{"compound": "reduced-density amorphous InGaZnO4 (ρ = 5.24 g cm⁻³)", "system": "O atom (bonded to 1 In and 2 Ga; 3.37 Å from the defect) at interstitial H (charge +1; as a hydroxyl; nearest metals Ga at 2.4 Å, Ga at 2.6 Å, In at 2.8 Å, In at 3.1 Å and Zn at 3.3 Å)", "method": "LAK on r²SCAN geometries", "remark": "such values missed their lab check; a learned potential made the glass; includes a lasting rearrangement of the glass", "¹⁷O C_Q [MHz]": 5.32}
{"compound": "the reaction BCl3* → BCl2* + Cl* on Rh(100)", "method": "harmonic transition-state theory on optB88-vdW//rev-vdW-DF2", "remark": "the same calculation in rev-vdW-DF2 missed its lab check on barriers", "base-10 logarithm of the forward reaction rate constant in s⁻¹ at 200 °C": 13.0, "base-10 logarithm of the forward reaction rate constant in s⁻¹ at 300 °C": 13.0, "base-10 logarithm of the forward reaction rate constant in s⁻¹ at 400 °C": 13.0, "base-10 logarithm of the per-site reverse rate constant in s⁻¹ at 300 °C and unit coverages": 3.9, "log10 of the reactive uptake coefficient per gas-surface collision at T = 300 °C": 0.0}
{"compound": "bare TiN(100)", "system": "Si atom (bonded to 2 C and 2 Cl, and to N of the surface) of intact adsorbed SiMe2Cl2, coverage 0.86 per nm²", "method": "r²SCAN ΔSCF on r²SCAN+rVV10 geometries", "remark": "its lab check passed, but had no case like this; partly dissociated, with a bond stretched by over 18%; at best metastable, as a reacted form is lower", "Si 2p3/2 BE (vs. EF, one-point calibration to experiment) [eV]": 102.21}
{"compound": "Zn segregated to the coincidence interface between Ru(0001) and O-terminated alpha-quartz SiO2(0001)", "system": "substitutional at the most loosely packed Ru site, 0.82 nm² per solute, 13:4 supercell matching, rotation 13.9°, in-plane strain in SiO2 of -0.9% and -0.9%", "method": "DFT (r2SCAN)", "remark": "not checked against measurements; an idealized interface, with no sites tried inside the SiO2; may depend strongly on the coverage", "solute segregation energy, referenced to a substitutional site in bulk Ru (negative values favour segregation) [eV]": -1.14}
{"compound": "tin(IV) sulfide", "space_group": "P-3m1", "system": "1T, tension along [2-1-10], other stresses relaxed", "method": "r²SCAN+rVV10", "gap between the layers (at 0% tensile strain) [Å]": 3.029, "gap between the layers (at 1% tensile strain) [Å]": 3.023, "gap between the layers (at 2.5% tensile strain) [Å]": 3.008, "gap between the layers (at 5% tensile strain) [Å]": 2.972, "gap between the layers (at 7.5% tensile strain) [Å]": 2.938, "gap between the layers (at 10% tensile strain) [Å]": 2.902}
{"compound": "polar o-phase (Pca21) HfO2 (111) film with 6 layers of metal ions and vacuum on both sides", "system": "polar axis c, with 1 × (OH⁻ added on the positive face and H⁺ added on the negative face), doped with 1 Ti for Hf per 45 Å² cell, dopants in the outermost cation layer at the polarization's negative face", "method": "one-shot HSE06 on r²SCAN+rVV10 orbitals and geometries", "remark": "not checked against measurements; sensitive to the arrangement of H; the k-mesh can miss a band edge", "ionization energy I at the face with positive polarization charge [eV]": 7.29, "IP (P⁻ surface) [eV]": 6.84, "Eea (positively polarised face) [eV]": 2.61, "Eea (negatively polarised face) [eV]": 2.17, "theoretical E_gap (counting any surface states) [eV]": 4.67}
{"compound": "diamond-cubic germanium", "system": "defect pair of interstitial F and a substitutional Sn dopant, at the measured lattice, charge +1, C1 but nearly Cs symmetry, atom: the defect's F, with 1 Ge and 1 Sn as neighbours", "method": "DFT (r2SCAN)", "largest eigenvalue of the on-site force-constant matrix (all other atoms held fixed) [eV/Å²]": 17.4, "on-site IFC (intermediate axis, other atoms fixed) [eV/Å²]": 3.57, "self-force constant along the softest principal axis with the rest of the lattice frozen [eV/Å²]": 0.72}
{"compound": "wurtzite AlN", "space_group": "P63mc", "system": "Ga on Al's site next to Hf on Al's site, charge 0, spin 1/2, about C1 symmetry, nucleus: Al with 4 N at 1.90 to 1.92 Å, 2.98 Å from the atom with the most spin", "method": "DD-PBE0 on HSE06 geometries", "²⁷Al CQ [MHz]": -1.81, "site spin magnetisation (Voronoi-cell integration) [electrons]": 0.124}